Calculated properties

At the rev-vdW-DF2 level, BCl3 adsorbed on TiN(111), with a full layer of NH in the places of the next N (coverage 1.08 per nm², intact) (remark: not checked against measurements; an idealized termination) shows an adsorption energy (negative if bound) of -0.95 eV.